Simulation summary

With r2SCAN+rVV10, we obtain for MgHgSe2 in Pmn21 (at 300 K) a lattice component of thermal conductivity (κ_l) of 1.1 W/m·K, a κ_lat without phonon-isotope scattering of 1.2 W/m·K, a polycrystalline lattice thermal conductivity (100 nm grain size) of 0.95 W/m·K, a phonon thermal diffusivity of 0.80 mm²/s, an isochoric volumetric heat capacity of 1.43 MJ/(m³ K) and an anharmonic phonon linewidth as a percentage of phonon frequency (weighted by heat capacity) of 5.9.